How well do first-principles methods describe YCCl (C2/m)?

### Band gap
| source | value | notes |
|---|---|---|
| expt. | 0 eV | a metal, no gap |
| DFT (PBE) | 0.00 eV | calculated |
| rev-vdW-DF2 | 0.00 eV | calculated |
| r2SCAN meta-GGA | 0.00 eV | calculated |
| r2SCAN+rVV10 | 0.00 eV | calculated |